Calculated properties

Hf<sub>2</sub>CN in Fd-3m (spin-orbit: if heavy) was studied in the bands' velocities (r2SCAN, with PBEsol's spin-orbit correction), where its unscreened free-carrier plasma energy (r2SCAN meta-GGA, any SOC correction included) equals 6.63 eV.